DFT results

When wet-etch cleavage of the Si-C bond of Si(OH)3-C2H5 by HF2⁻ in water (cluster stand-in for an as-deposited or plasma-exposed low-k film) (3 added explicit waters, c(etchant) = 1 mol/L, along the associative path) is calculated with PBE0-D3(BJ)/SMD//B3LYP-D4 (remark: this method missed its lab check; the change with temperature is unreliable), the decadic logarithm of the Eyring–Polanyi rate per bond in s⁻¹ at 80 °C with etchant at 1 mol dm⁻³ is -12.5.
When the reaction in which H2O2 in water oxidizes the indium–arsenic bond of the InAs model cluster In(OH)2(H2O)-AsH2 (4 additional explicit water molecules, 1 M etchant, stepwise oxidation) is calculated with PBE0-D3(BJ)/SMD//B3LYP-D4 (remark: this method missed its lab check; the change with temperature is unreliable; B3LYP-D4 and ωB97M-V disagree, so the saddle may be misplaced; the metal has fewer neighbors than in many solids, so may react far more easily than its film; the metal may hold too few waters; ωB97M-V's barriers on metals are below measured ones), the decadic logarithm of the Eyring–Polanyi rate per bond in s⁻¹ at 80 °C with etchant at 1 mol dm⁻³ is -2.3.
We ran PBE0-D3(BJ)/SMD//B3LYP-D4 on B-O bond breaking by aqueous HF etchant in a B(OH)2-OSi(OH)3 cluster model of BSG (borosilicate glass) (no further explicit solvent waters, etchant at 1 M, associative pathway) (remark: this method missed its lab check; the change with temperature is unreliable) and found that its decadic logarithm of the Eyring–Polanyi rate per bond in s⁻¹ at 80 °C with etchant at 1 mol dm⁻³ is -2.6.
When the aqueous cleavage of the Si-O bond of Si(OH)3-OGe(OH)3 (a cluster model of SiGe's oxide) by HO2⁻ (keeping its O-O bond) (3 added explicit waters, c(etchant) = 1 mol/L, along the associative path) is calculated with LC-ωPBE-D3(BJ)/SMD//B3LYP-D4 (remark: this method missed its lab check; the change with temperature is unreliable), the decadic logarithm of the Eyring–Polanyi rate per bond in s⁻¹ at 80 °C with etchant at 1 mol dm⁻³ is 4.3.